Crystal & Space group & Case & Method & Remark & Result \\
\hline
baddeleyite (ZrO$_2$) & - & Al on the Zr site neighboring Ta on the Zr site (AlZr–TaZr), charge -1, spin 1/2, about C1 symmetry, nucleus: O with 1 Ta at 2.02 Å and 2 Zr at 2.12 to 2.14 Å, 2.02 Å from the atom with the most spin & r2SCAN on HSE06 geometries & - & ¹⁷O nuclear quadrupole coupling e²Qq/h -1.32 MHz; Voronoi atomic spin population ρ 0.022 electrons \\
Si(110), with one H on each top Si atom & - & ordered monolayer of the alkyne C8H6 (Si-H* + R-C≡CH → Si-CH=CHR*, R = phenyl), 3.19 molecules per nm², 2 per cell & rev-vdW-DF2 & this kind of calculation missed its lab check; such tilts were far too large & average cant angle of the tails, measured from the surface normal 37 degrees \\
clean Ru(0001) & - & band of the C-H stretch of CH3 bonded to Ru and Si (the lower in wavenumber of 2 such; 2 modes per cell) at the reacting site before the step SiMe3* → SiMe2* + Me* (earlier: SiMe3(NMe2) dissociates at its bond to NMe2), 1.0 nm² surface cell & r2SCAN+rVV10 & - & avg. bond length (stretching bonds) 1.127 angstrom; longitudinal Cartesian force constant between the bonded atoms 21.0 eV/Å² \\
(111) BaF$_2$ surface & - & reaction Ba* + 2 F* + CH3OH(g) → Ba vacancy + BaF(OCH3)(g) + HF(g) at a top Ba atom (originally bonded to 7 F), 1.48 nm² supercell & rev-vdW-DF2//r2SCAN+rVV10 & r2SCAN+rVV10 missed its lab check on which materials etch & ΔE$_{rxn}$ per atom removed (overall reaction) 6.23 eV \\
monoclinic HfO2 & P21/c & Er on Hf's site, charge -1 & r2SCAN meta-GGA & - & d_Er–O (2 nearest O) 2.15 angstrom; force constant k of the Er–O stretch (2 nearest O atoms) 6.3 eV/Å²; interatomic distance r(Er–O) to the 3rd closest O atom 2.22 angstrom; Er–O bond-stretching force constant k (3rd closest O atom) 4.5 eV/Å²; d(Er–O) for the 4th nearest O atom 2.25 angstrom; spring constant along the line from erbium to the 4th closest oxygen atom 3.2 eV/Å² \\
GaN(10$\bar{1}$0) passivated by one NH$_2$ on each outermost Ga and one H on each outermost N, after replacing 2.0 NH$_2$ per nm² by Cl & - & 0.99 nm² supercell & r2SCAN+rVV10 & - & mean Bader charge before modification of surface Ga bonded to 1 Cl of the added atoms 1.69 e; q_Ga from Bader analysis, averaged over surface Ga with 1 bonded added Cl, after modification 1.67 e; mean interatomic distance, prior to modification, along the Ga–N back bonds that stay intact, for surface Ga binding 1 added Cl 1.954 angstrom; mean bond distance from surface Ga carrying 1 added Cl to its back-bonded N neighbours, intact bonds, after modification 1.928 angstrom \\
HfZrO4 & Pc & Ta on Hf's site next to interstitial H, net spin 1 μB at charge +1 and 0 μB at charge 0, in a metastable form at charge +1 & HISS & one charge is never the lowest (negative U); a lower electronic state was found; one vibration describes it poorly; the host also self-traps holes; such barriers missed their lab check, and real ones can be far lower & hole capture barrier E$_b$ (classical, CCD, initial charge state q = 0) 0.32 eV; activation barrier for capture of a hole at charge 0, Marcus model 0.05 eV \\
molybdenite (MoS$_2$) & P6$_3$/mmc & Cl on the S site neighboring Nb on the Mo site (ClS–NbMo), polytype 2H, measured unit-cell dimensions, charge q = 0 & r2SCAN meta-GGA & - & average net Bader charge of 2 sulfur atoms at a distance of 4.1 Å from the defect centre -0.62 e; average net Bader charge of 2 molybdenum atoms at a distance of 4.1 Å from the defect centre 1.23 e \\
ZrSiO4 & I41/amd & F on O's site next to a vacancy of O, in the lowest form on its migration path & DD-r2SCAN & a rival form or path lies close; not checked against measurements & P$_{min}$ (q = +1, E$_F$ at VBM), lowest principal value of the elastic dipole tensor P$_{ij}$ (P > 0 for expansion) -8.6 eV; P$_2$ (principal elastic dipole components ordered P$_1$ ≤ P$_2$ ≤ P$_3$, positive = expansive), q = +1, E$_F$ = E$_{VBM}$ -3.9 eV; highest principal component of the elastic dipole tensor, P$_{max}$ (charge state +1, Fermi level at the valence band maximum, positive for expansion of the host) 0.0 eV \\
a-Al$_2$O$_3$ (7.2 F/nm²) & - & C atom (bonded to 3 H and Si; C-Si 1.85 Å) of intact adsorbed SiMe2(NMe2)2, θ = 0.90 nm⁻² & r2SCAN+rVV10 & one small patch, and a learned potential made the glass; the surface is metastable, as it has a lower form & C–H bond length 1.09 angstrom; vertical position with respect to the top non-H surface atom prior to adsorption 1.1 angstrom \\
pristine C54 TiSi$_2$(001) & - & Se atom (bonded to 2 H, and to Ti of the surface) of intact adsorbed H2Se, θ = 0.64 nm⁻² & PBEsol ΔSCF on r2SCAN+rVV10 geometries & its lab check passed, but had no case like this; the thin slab distorts; the surface is metastable, as it has a lower form; its calibration, in a metal, may not carry over; at best metastable, as a reacted form is lower & BE(Se 3d5/2) relative to the Fermi edge with single-line experimental calibration 56.20 eV \\
the reaction HfNBr3* → HfBr3* + N* on Hf/N-terminated HfN(100) & - & - & optB88-vdW//rev-vdW-DF2 & this method puts whole depositions too far uphill & reaction energy at infinite separation of the adsorbed species 2.83 eV \\
gaseous Rh(Me-amd)(cod) & - & name: (1,5-cyclooctadiene)(N,N'-dimethylacetamidinato)rhodium & binary-encounter-Bethe (BEB) theory on G0W0 levels//ωB97X-D3(BJ) & not checked against measurements & total electron impact ionisation cross-section at 50 eV 44.9 Å²; total electron impact ionisation cross-section at 70 eV 47.0 Å²; total electron impact ionisation cross-section at 100 eV 45.5 Å²; total electron impact ionisation cross-section at 200 eV 35.9 Å²; total electron impact ionisation cross-section at 500 eV 21.0 Å²; total electron impact ionisation cross-section at 1000 eV 12.7 Å² \\
cubic Y$_2$O$_3$ & - & Cl on the O site (ClO), charge -1, spin 1, about C1 symmetry, nucleus: Y with 5 O at 2.17 to 2.38 Å and 1 Cl at 2.64 Å, 3.96 Å from the atom with the most spin & r2SCAN on HSE06 geometries & hardly checked against measurements for such a metal; the orbital term is left out, and may be large; the isotropic part lacks core polarization & isotropic HFCC of ⁸⁹Y -34.4 MHz; ⁸⁹Y dipolar hyperfine coupling constant T (A∥ = A$_{iso}$ + 2T) -1.90 MHz \\
GaF$_3$(01$\bar{1}$2) surface at a six-coordinate site & - & reaction Ga* + F* + HBr(g) → GaBr* + HF(g) at a top Ga atom (originally bonded to 6 F), 2.01 nm² supercell & ωB97M-V//r2SCAN+rVV10 & not checked against measurements & reaction energy ΔE for taking up the ligand -0.37 eV \\
Rh(hfac)(CO)$_2$* → Rh(CF$_3$C(O)CC(CF$_3$)O)(CO)$_2$* + H* on Rh(211) + 5.6 Al/nm² & - & 1.78 nm² cell, hfac: hexafluoroacetylacetonate & harmonic transition-state theory on r2SCAN+rVV10//rev-vdW-DF2 & the same calculation in rev-vdW-DF2 missed its lab check on clean surfaces' barriers; the barrier may be too low, as DFT didn't follow the whole path; the slab's lower magnetic state isn't used; may be too fast, as any rise to the separated fragments isn't counted & log10 of the reactive uptake coefficient per gas-surface collision at T = 300 °C 0.0 \\
amorphous mixed oxide of indium, gallium and zinc in the atomic proportions 10:1:1 & - & Zn atom (bonded to 5 O; to 4 O without the defect; 3.73 Å from the defect) at an O vacancy (charge +2; the missing O was bonded to 4 In; nearest metals In at 2.0 Å, In at 2.2 Å, In at 2.3 Å, In at 2.3 Å and Ga at 3.4 Å) & r2SCAN meta-GGA & such values missed their lab check; a learned potential made the glass; the sign means little, as η is near 1 & nuclear quadrupole coupling constant C_Q of ⁶⁷Zn -16.0 MHz; asymmetry parameter of the nuclear quadrupole interaction 0.99 \\
ZrB2 & P6/mmm & AlB2-type structure, in tension along [2-1-10], other stresses relaxed & r2SCAN meta-GGA & - & transverse strain ε_[0001] under an applied tensile strain of 1% -0.3 %; transverse strain ε_[0001] under an applied tensile strain of 2.5% -0.6 %; transverse strain ε_[0001] under an applied tensile strain of 5% -1.2 %; transverse strain ε_[0001] under an applied tensile strain of 7.5% -1.8 %; transverse strain ε_[0001] under an applied tensile strain of 10% -2.3 % \\
near-interface H-decorated P_C defect in the polar-face SiO$_2$/4H-SiC stack & - & interface 1 (SiO$_2$ on the silicon face, (0001), of 4H-SiC), 3.8 Å into the 4H-SiC & r2SCAN meta-GGA & one site in one model; the passivant doesn't stay bonded at the defect; not checked against measurements & energy required to remove the H atom to a free neutral atom at fixed defect charge 0 1.82 eV; H binding energy E$_B$ w.r.t. the free atom in the p-type limit (E$_F$ at the VBM of 4H-SiC, positive means bound) 1.11 eV; binding energy with respect to free atomic hydrogen for a mid-gap Fermi level in 4H-SiC (positive means favourable) 0.47 eV; H binding energy relative to the gas-phase atom (positive when bound, electron chemical potential at the 4H-SiC CBM) 1.77 eV \\
amorphous mixed oxide of indium, gallium and zinc in the atomic proportions 1:3:6 & - & Zn atom (with a share of the trapped electrons; neighbours O at 1.91, 2.00 and 2.12 Å; nearest metal Zn at 2.48 Å; 3.45 Å from the defect) at interstitial H (charge -1; as a hydroxyl; nearest metals Zn at 2.4 Å, Ga at 2.4 Å, Zn at 2.5 Å, Zn at 2.6 Å and Ga at 2.6 Å) & r2SCAN meta-GGA & a learned potential made the glass; metals trap two of the electrons, and in HSE06 such forms are almost never as stable as charge +1; includes a lasting rearrangement of the glass & change in s-orbital occupation in the atomic sphere relative to the same atom in the defect-free structure 0.08 \\
4H-SiC & - & interstitial Ir (Ir$_{i}$), 4H polytype, charge 0, spin 1/2, about C1 symmetry, nucleus: Si with 3 C at 1.81 to 2.03 Å and 1 Ir at 2.14 Å, 2.87 Å from the atom with the most spin & PBEsol on HSE06 geometries & - & Voronoi atomic spin population ρ 0.030 electrons \\
amorphous InGaZnO$_4$ capped with amorphous SiO$_2$ & - & Si atom (bonded to 4 O at 1.57 to 1.77 Å; 2.8 Å from the defect's centre; 4.6 Å into the amorphous SiO2 from the interface) at an O vacancy (charge +2; 3.2 Å into the amorphous SiO2 from the interface) in a stack & PBEsol ΔSCF on HSE06 geometries & atoms' shifts narrowly missed their lab check; one small model of the interface; includes a wider rearrangement of the stack; atoms move off their sites; the frozen core made Si's shifts 12% too large in test molecules; not converged with the cell's size & Si 2p CLS vs. the same atom with the defect absent 2.01 eV; Si 2p initial-state shift referenced to the same atom without the defect 2.09 eV \\
amorphous Ga-Zn-O with Ga:Zn = 5:1 & - & O atom (bonded to 3 Ga and 1 Zn; 3.02 Å from the defect) at interstitial H (charge -1; as H on metal; nearest metals Ga at 1.6 Å, Ga at 2.7 Å, Ga at 3.2 Å, Ga at 3.2 Å and Zn at 3.4 Å) & r2SCAN meta-GGA & not checked against measurements; a learned potential made the glass; usually not the lowest form at this charge; includes a lasting rearrangement of the glass; without the cell's charged background, about 0.2 eV higher per unit of positive charge; with the core hole its sign may differ & O 1s binding energy shift in the initial-state approximation, relative to the O mean in the pristine film -0.27 eV; initial-state chemical shift of the O 1s XPS binding energy from the same atom's defect-free value -0.11 eV \\
interstitial Be in amorphous Ni$_{50}$Zr$_{50}$ & - & seeded in the largest open-volume sites and relaxed, site-averaged & RPBE on r2SCAN geometries & not checked against measurements; a learned potential made the glass; other atoms move most in some hops & solution energy at the saddle point of the lowest-barrier hop, relative to bulk Be 0.51 eV \\
Si$_{0.5}$Ge$_{0.5}$(100) slab with one Si-bound OH and one Ge-bound H per dimer, alternating between the two sides of the row & - & W atom (in F5W; bonded to 5 F, and to O of the surface) of the adsorbed product of the step O-H* + WF6 → O-WF5* + HF, θ = 0.82 nm⁻² & r2SCAN ΔSCF on r2SCAN+rVV10 geometries & its lab check passed, but had no case like this; one random arrangement of the alloy; its calibration, in a metal, may not carry over; the product may have lower forms; less sure, as electrons probably drifted into a level that the hole pulls down; functionals disagree widely; less sure for a transition metal in a compound & BE(W 4f7/2) relative to E$_{vac}$ of the surface prior to adsorption (single-line experimental calibration) 40.22 eV \\
AlN & - & Si on the Al site neighboring a N interstitial (Si$_{Al}$–N$_{i}$), charge +1, spin 1/2, about Cs symmetry, nucleus: Si with 4 N at 1.70 to 1.76 Å, part of the defect, 1.7 Å from the atom with the most spin & PBEsol on HSE06 geometries & the isotropic part lacks core polarization & ²⁹Si isotropic hf coupling (A$_{xx}$ + A$_{yy}$ + A$_{zz}$)/3 15.7 MHz; anisotropic HF interaction constant b for ²⁹Si (defined by A∥ = a + 2b) 0.88 MHz \\
layered hexagonal (held flat) Al0.67Sc0.33N with Zn on 2.08% of the cation sites and Si on 2.08% of the cation sites & - & stress-free, one quasi-random Al30Sc16SiZnN48 cell & DFT-LDA & not checked against measurements & unit-cell parameter a 3.408 angstrom; c-axis length 4.229 angstrom \\
Zn4SeS3 & P-43m & interstitial N, an ordered alloy & r2SCAN with HSE06 band edges & a lower state may be missing & ZPL position for electron capture by a center of charge +1 2.02 eV; reorganization energy for electron capture by the q = +1 defect 0.54 eV; mean energy of the phonons coupled to electron capture by a center of charge +1 64 meV; classical barrier for electron capture by multiphonon emission at a center of charge +1 1.03 eV; emission FWHM at 300 K for electron capture in charge state +1 0.47 eV \\
O on N's site with added H near the interface of Al2SiO5 on GaN(0001) & - & at a depth of 4.1 Å in GaN, measured from interface 1 between its Ga face (0001) and Al$_2$SiO$_5$ & r2SCAN meta-GGA & one site in one model; its depth differs with its charge; the same calculation in HSE06 missed its lab check & +2/0 trap level above the GaN valence band edge 1.79 eV \\
dissociation of adsorbed IrCl(CO)$_3$ into adsorbed Ir(CO)$_3$ and Cl on CH$_3$-precovered Al/Ir-terminated IrAl(110) (5.9 CH$_3$/nm²) & - & supercell area of 1.02 nm² & harmonic transition-state theory on r2SCAN+rVV10//rev-vdW-DF2 & the same calculation in rev-vdW-DF2 missed its lab check on clean surfaces' barriers; the saddle has no imaginary mode on a rigid slab; may be too fast, as any rise to the separated fragments isn't counted & log10 k$_{fwd}$ (s⁻¹) at 200 °C 7.2; log10 k$_{fwd}$ (s⁻¹) at 300 °C 8.1; log10 k$_{fwd}$ (s⁻¹) at 400 °C 8.8; log₁₀ of the reaction probability per gas-surface collision at 300 °C, without blocking by the layer 0.0 \\
α-cristobalite SiO2(101) with 4.9 single silanols per nm² & - & band of the Hf-O stretch of OH bonded to Hf (mixed with the antisymmetric Hf-O stretch of O bonded to two Hf; one mode per cell) at the reacting site after the step Hf-O-H* + HfCl4 → Hf-O-HfCl3* + HCl (earlier: HfCl4 binds at O-H and loses Cl as HCl, then H2O replaces the grafted group's Cl with OH, releasing HCl (three times)), 1.6 nm² cell & DFT (PBEsol) & the product may have lower forms & avg. bond length (stretching bonds) 1.961 angstrom \\
bare β-Ga$_2$O$_3$ (010) surface & - & surface O atom (bonded to 2 Ga, and to Si of the adsorbate; 0.1 Å above the adsorbate-free surface's top heavy atom) beside reacted trisilylamine (split into H8NSi3 (on Ga and O) and H (on Ga)), θ = 0.73 nm⁻² & HSE06 ΔSCF on r2SCAN+rVV10 geometries & its lab check passed, but had no case like this; the surface is metastable, as it has a lower form; other products may be lower & BE(O 1s) relative to E$_{vac}$ of the surface prior to adsorption (single-line experimental calibration) 537.58 eV; O 1s binding energy shift relative to the substrate peak 1.29 eV \\